PuTm2Rb3S6 in C2/m, monoclinic was studied in r2SCAN+rVV10 shifted to the HSE06 gap, where its refractive index n for 589 nm light polarised almost normal to the a–b plane equals 2.04, its refractive index at 589 nm for light polarized at 4° to a equals 2.18 and its b-axis refractive index at 589 nm equals 2.18.
KNaHgSe2 in P2/c was studied in r2SCAN+rVV10 shifted to the HSE06 gap, where its refractive index (589 nm, 6° from c) equals 2.06, its b-axis refractive index at 589 nm equals 2.31 and its refractive index at 589 nm for light polarized almost perpendicular to the bc plane equals 2.45.